{"compound": "clean Ru(0001) surface", "system": "tetrakis(dimethylamido)titanium adsorbed on a full inhibitor layer of acetic acid (bound by AcOH → C2H3O2* + ½ H2; 7.6 per nm²), 1.57 nm² cell, gas at 10 Pa", "method": "transition-state theory on r²SCAN+rVV10", "remark": "not checked against measurements; with estimated vibrations", "log10 θ_mol,eq (fractional, non-reactive) at 250 °C": -10.4}
{"compound": "Cl at the Σ13 (510)[001] symmetric tilt grain boundary in bcc Mo", "system": "substituting for Mo, 3.95 solute atoms per nm²", "method": "LAK + Landauer transport", "remark": "the same calculation in r2SCAN missed its lab check on pure metals' clean boundaries; may not be converged", "impurity-induced excess boundary resistance (resistance × area) [fΩ m²]": 0.7, "RA product [fΩ m²]": 1.32, "mean probability of electron backscattering at the interface [%]": 61.3, "Landauer conductance per unit area [×10¹⁵ S/m²]": 0.4625}
{"compound": "gaseous SnHI", "system": "name: hydridoiodotin", "method": "ωB97M-V//ωB97X-D3(BJ)", "ground-state multiplicity": 1}
{"compound": "Al at the Σ13 (320)[001] symmetric tilt grain boundary in fcc Cu", "system": "1.45 solute atoms per nm²", "method": "DFT-PBEsol", "remark": "the same calculation in r2SCAN missed its lab check", "E_seg at the most stable site (reference: most stable site in bulk Cu, negative = bound) [eV]": -0.24}
{"compound": "Al(CH3)ClF adsorbed on Al-terminated γ-TiAl(110)", "method": "optB88-vdW//rev-vdW-DF2", "remark": "the same calculation in rev-vdW-DF2 missed its lab check", "adsorbate binding energy (negative = attractive) [eV]": -1.82, "formation energy E_f with respect to solid aluminum and gaseous CH4, HCl, HF and H2 [eV]": -3.88}
{"compound": "wz-GaN with a cation-site Lu concentration of 16.7%", "system": "(0001) film at -1% biaxial strain, one quasi-random Ga40Lu8N48 cell, uniform polarization reversal through the layered hexagonal structure", "method": "DFT-PBEsol", "remark": "the same calculation in r2SCAN+rVV10 missed its lab check; real films switch at far lower fields", "forward-switching intrinsic Ec, from the steepest gradient of the energy–polarization path [MV/cm]": 37.8, "intrinsic Ec from the steepest slope of the path (backward) [MV/cm]": 38.1}
{"compound": "isolated slab with 6 metal-atom layers built from bulk P42/nmc HfO2 in the (110) orientation", "system": "indexed on a 3.6 × 3.6 × 5.2 Å cell, with 2 × (O replaced by NH) on each face per 26 Å² cell", "method": "r²SCAN on r²SCAN+rVV10 geometries", "remark": "not checked against measurements; it may have no barrier to the lower form; the bare film was held to its symmetry; only metastable", "reaction energy relative to the bare film per O replaced by NH, with NH3 consumed and H2O released (negative if favorable) [eV]": 1.018}
{"compound": "a-InGaZnO4 (low density, 5.53 g/cc)", "system": "Ga atom (bonded to 4 O at 1.82 to 1.91 Å), defect-free, quenched sample 2", "method": "LAK on r²SCAN geometries", "remark": "such values missed their lab check; a learned potential made the glass", "⁷¹Ga NMR quadrupolar coupling parameter C_Q [MHz]": -16.6}
{"compound": "4H-silicon carbide", "system": "Si monovacancy complexed with substitutional N on the C site, in its lowest form at each charge", "method": "DD-r²SCAN", "remark": "not checked against measurements", "(-/2-) charge transition level above the VBM [eV]": 2.50, "pressure derivative of the (-1/-2) level position above the valence-band maximum [meV/GPa]": 6, "pressure coefficient of EC − ε(-1/-2) [meV/GPa]": -3}
{"compound": "C on the N site at the 180° domain boundary on the (21-30) plane in wurtzite AlN", "system": "an IDB* with a kink every 2½ cells, whose step moves those kinks, at -2% biaxial strain across the polar axis, charge -1, one defect per 81 Å² of wall", "method": "PBEsol on r²SCAN+rVV10 geometries", "remark": "not checked against measurements; uncorrected for its images' field, which can attract the wall", "domain-wall step barrier through the defect, easier direction [eV]": 1.019, "barrier to the wall stepping through the defect in the less favourable direction [eV]": 1.021, "maximum cumulative energy rise as the domain wall passes the defect, easier direction [eV]": 1.280, "overall migration barrier of the domain wall past the defect in the harder direction [eV]": 1.288}
{"compound": "aqueous [RuF6]³⁻", "system": "octahedral, doublet", "method": "ωB97M-V/SMD//B3LYP-D4 with 12 explicit outer waters", "summed IAO partial charge of the outer waters [e]": -0.76}
{"compound": "wurtzite aluminum nitride", "system": "interstitial H atom complexed with substitutional C on the N site, charge +1, spin 1/2, about Cs symmetry, nucleus: Al with 3 N at 1.84 to 1.85 Å and 1 C at 2.22 Å, 2.22 Å from the atom with the most spin", "method": "r²SCAN on HSE06 geometries", "e²qQ/h of ²⁷Al [MHz]": 20.2, "site spin magnetisation (Voronoi-cell integration) [electrons]": 0.048}
{"compound": "O2/Rh(111) adsorption system", "method": "r²SCAN+rVV10//rev-vdW-DF2", "remark": "the same calculation in rev-vdW-DF2 missed its lab check on binding energies; some starts fell apart, so it may be short-lived; the slab's lower magnetic state isn't used", "free energy of adsorption with harmonic vibrational contributions at 200 °C and 10 Pa [eV]": -0.49, "free energy of adsorption with harmonic vibrational contributions at 300 °C and 10 Pa [eV]": -0.24, "free energy of adsorption with harmonic vibrational contributions at 400 °C and 10 Pa [eV]": 0.00}
{"compound": "amorphous Ga-Zn-O with Ga:Zn = 2:1", "system": "Ga atom (bonded to 4 O at 1.83 to 1.90 Å), defect-free, quenched sample 2", "method": "HSE06 on r²SCAN geometries", "remark": "such values missed their lab check; a learned potential made the glass", "⁷¹Ga NMR quadrupolar coupling parameter C_Q [MHz]": -15.8}
{"compound": "amorphous SiO2 film surface with an areal OH density of 4.1/nm²", "system": "reaction O-[C8H11O2Si]* + HfCp(NMe2)3 → O-Hf(C5H5)(NMe2)2* + [C8H11O2Si]NMe2 (HfCp(NMe2)3 = (cyclopentadienyl)tris(dimethylamido)hafnium) at a full inhibitor layer of trimethoxy(phenyl)silane (bound by SiPh(OMe)3 + H* → SiC8H11O2* + CH4O; 2.1 per nm²), 1.45 nm² cell", "method": "HSE06-D3(BJ)//r²SCAN+rVV10", "remark": "not checked against measurements; one patch of a glass that a learned potential made; the slab has a lower form", "ETS − E(separated reactants) [eV]": 1.84, "activation barrier from the adsorbed state [eV]": 2.64, "ΔE, separated reactants → adsorbed products [eV]": 0.98, "reaction energy including product desorption, relative to the separated reactants [eV]": -0.21}
{"compound": "HfO2:Y (Pca2₁, 12.5% cation-site substitution, 3.12% of O sites vacant for charge balance)", "system": "stress-free, one quasi-random Hf28Y4O62 cell, single domain, axis 1 the long one and 3 along the polarization as counted from fluorite", "method": "DFT (r2SCAN)", "remark": "not checked against measurements", "elastic stiffness constant C44 [GPa]": 79, "elastic stiffness constant C55 [GPa]": 62, "elastic stiffness constant C66 [GPa]": 104}
{"compound": "gas-phase dissociative electron attachment e⁻ + BH2(OtBu) → BH2⁻ + OtBu", "method": "B2GP-PLYP-D3(BJ)//ωB97X-D3(BJ)", "remark": "not checked against measurements; a ground state's spin is unsure", "thermochemical threshold Eth(0 K) [eV]": 5.85}
{"compound": "gas-phase dissociative electron attachment e⁻ + Ir(CO)(PMe3) → Ir(PMe3)⁻ + CO", "method": "PBE0-D3(BJ)//ωB97X-D3(BJ)", "remark": "not checked against measurements; includes a large, rough spin-orbit shift; a ground state's spin is unsure", "thermochemical threshold Eth(0 K) [eV]": 2.45}
{"compound": "cobalt", "space_group": "P6_3/mmc", "system": "cleavage fracture on a (0001) plane decorated with S_Co substitutional defects, 4.78 S per nm² or 1 per 4 primitive cells of the plane, neutral cell, cut between atomic planes 1.98 Å apart, with S on the relaxed surface after cleaving", "method": "DFT-PBEsol", "WF (of the face with S) [eV]": 5.19}
{"compound": "aqueous cleavage of the Ge-Cl bond of Ge(OH)3-Cl by H2O2 (keeping its O-O bond)", "system": "3 further explicit waters, etchant at 1 mol/L, associative path", "method": "LC-ωPBE-D3(BJ)/SMD//B3LYP-D4", "remark": "this method missed its lab check", "G_rel of the reactant complex (RC) at 25 °C, with the infinitely separated reactants set to zero [kJ mol⁻¹]": 19.1, "ΔG at 25 °C from the separated reactants to the first transition state (Ge–O bond formation with hydrogen transfer) [kJ mol⁻¹]": 46.1, "ΔG of the adduct intermediate with respect to the separate reactants at 25 °C [kJ mol⁻¹]": 40.3, "ΔG(isolated reactants → transition state 2) for cleavage of the Ge–Cl bond at 25 °C [kJ mol⁻¹]": 56.4, "G_rel of the product complex (25 °C, reference: infinitely separated reactants) [kJ mol⁻¹]": 38.9}
{"compound": "dinickel silicide", "space_group": "Pnma", "system": "isolated 0.49 nm thick (100) slab, 12 atomic layers, both faces Ni-terminated and cut 0.63 Å above the next Ni layer", "method": "DFT (r2SCAN)", "remark": "this method missed its lab check on elements' work functions", "work function [eV]": 4.87}
{"compound": "β-Si3N4(0001) with 6.0 NH2 and 6.0 NH per nm²", "system": "etch step (*N)2SiF2 + H2S(g) → (*N)SiF2(SH) + *NH (H2S breaking the Si-N back bond; once the site has reacted with 1 HF; the site also has a dative bond to *NH2), 1.50 nm² cell", "method": "rev-vdW-DF2//r²SCAN+rVV10", "remark": "r2SCAN+rVV10 missed its lab check on barriers", "activation energy from the adsorbed state [eV]": 2.80, "relative TS energy (separated reactants = 0) [eV]": 2.42, "reverse activation barrier [eV]": 2.34}
{"compound": "ordinary Zn–O bond in the vicinity of the interface of amorphous HfO2 on amorphous InGa3Zn2O8", "system": "0.3 Å into the amorphous HfO2 from interface 1, total charge 0, reaction: Zn-O + H2 → Zn-H + H-O", "method": "r²SCAN+rVV10", "remark": "one path at one site in one model; the bonds that change differ from those named; the end differs between HSE06 and r2SCAN; not checked against measurements", "reverse energy barrier [eV]": 0.19, "total-energy change from initial to final state [eV]": -0.13}
{"compound": "Si-terminated NiSi2(111) slab with one Ru atom substituted for Si in its uppermost atomic plane", "system": "Ru relaxes off the site", "method": "r²SCAN+rVV10 on rescaled rev-vdW-DF2 geometries", "remark": "the same calculation in rev-vdW-DF2 missed its lab check on pure metals", "E_f(Ru_Si) with respect to solid Ru and Si [eV]": 0.21, "solute segregation energy (zero at the corresponding site 4.6 Å deep, negative where this site is more stable) [eV]": -0.06}
{"compound": "Si0.5Ge0.5(100)-(2×1), with one H on each dimer atom", "system": "reaction Si-H* + SiH2Cl2 → Si-SiH2Cl* + HCl (ligand exchange on a hydrogen-ended surface), 1.22 nm² cell", "method": "HSE06-D3(BJ)//r²SCAN+rVV10", "remark": "not checked against measurements; one random arrangement of the alloy", "adsorption energy prior to reaction, negative for binding [eV]": -0.43, "E_rxn (separated products vs. separated reactants) [eV]": 0.43, "energy of the adsorbed products relative to the separated reactants, before desorption [eV]": 0.21, "product desorption energy [eV]": 0.22}
{"compound": "tetragonal (P42/nmc) ZrO2 with Zn on 3.12% of the cation sites and compensating vacancies on 1.56% of the O sites", "system": "clamped to the polar phase's (111) plane at 0% biaxial strain, in its own lowest orientation, one quasi-random Zr31ZnO63 cell", "method": "DFT-PBEsol", "remark": "not checked against measurements", "mean electronic dielectric constant": 5.52}
{"compound": "free-standing (001) slab of polar orthorhombic (Pca21) Hf0.5Zr0.5O2 with 8 cation layers", "system": "polar axis c, Hf and Zr in alternate planes, 1×2 cell, with 1 × (O²⁻ added on the positive face and O²⁻ taken off on the negative face) per 53 Å² cell", "method": "r²SCAN+rVV10", "remark": "not checked against measurements", "surface energy γ (mean of both faces) [J m⁻²]": 2.23, "energy above the bulk monoclinic (P21/c) polymorph [meV per cation]": 498.5, "bulk energy difference ΔE, parent phase minus monoclinic (P21/c) phase [meV per cation]": 39.3, "vacuum level offset ΔE_vac (positive polar face minus negative polar face) [eV]": -0.43}
{"compound": "2H-tungsten disulphide", "space_group": "P6_3/mmc", "system": "substitutional Ni on the W site", "method": "hybrid DFT (HSE06)", "remark": "a charge may not be stable; a lower state may be missing; this method missed its lab check on levels", "luminescence band width at 300 K for capture of a hole by the defect with charge -2 [eV]": 0.41}
{"compound": "single gas-phase pair of neutral Cu and Lu atoms", "system": "lowest electronic state found, classical scattering by the repulsive part of the potential, by centre-of-mass energy", "method": "scalar-relativistic MP2", "remark": "not checked against measurements; less sure, as one determinant describes the pair poorly", "momentum transfer cross-section σmt at a collision energy of 100 eV [Å²]": 4.06, "momentum transfer cross-section σmt at a collision energy of 300 eV [Å²]": 2.65}
{"compound": "magnesia", "space_group": "Fm-3m", "system": "migration of the Al_Mg–V_Mg pair, path: the lowest for long-range travel, charge -1", "method": "hybrid DFT (HSE06)", "remark": "a rival form or path lies close; not checked against measurements", "lowest eigenvalue of the saddle-point elastic dipole tensor relative to the orientation-averaged ground state (positive for lattice expansion) [eV]": 1.5, "ΔP2 (ΔP1 ≤ ΔP2 ≤ ΔP3), principal values of the saddle-point elastic dipole minus the orientation-averaged ground-state dipole, positive = expansive [eV]": 6.1, "highest principal value of the activation elastic dipole tensor (saddle point minus orientation-averaged ground state, positive for expansion) [eV]": 12.2}
{"compound": "bare W(110)", "system": "C atom (bonded to H, C and S, and to W of the surface; one of 2 alike) of intact adsorbed thiophene, coverage 0.88 per nm²", "method": "PBEsol ΔSCF on r²SCAN+rVV10 geometries", "remark": "not checked against measurements; at best metastable, as a reacted form is lower", "core-level C 1s binding-energy shift (relative to C bonded to H, C and S in gaseous thiophene, after adding the adsorbate-free surface's work function) [eV]": -1.65}
{"compound": "amorphous Al2O3 film surface with an areal OH density of 7.2/nm²", "system": "inhibitor layer of 1,2-ethanedithiol (bound by ethanedithiol + OH* → C2H5S2* + H2O), 1.11 nm² cell", "method": "r²SCAN+rVV10", "remark": "this method missed its lab check on layers' densities and losses; one patch of a glass that a learned potential made; the full layer is unfavourable at 200 °C and 100 Pa; the slab has a lower form", "saturation coverage, until sites run out or further molecules gain over 0.5 eV less than the first [molecules per nm²]": 2.7}